1. CrGeTe3, sheet, -1.2% biaxial strain in its plane: DFT-r2SCAN E_vac − E_VBM 4.90 eV